Calculated properties

Task: estimate the Boltzmann equation in PET-MAD, on a structure that the potential relaxed and DFT didn't result for scheelite-type yttrium orthovanadate (I4_1/a) (temperature: 600).
Answer: coherence fraction κC/κL at 600 K (MLIP, BTE) 15 %, 4ph share of the total scattering rate of heat-carrying phonons at 600 K (phonon BTE with an ML potential) 7 % and MLIP-BTE mean free path Λ50 at 50% thermal conductivity accumulation at 600 K 10.0 nm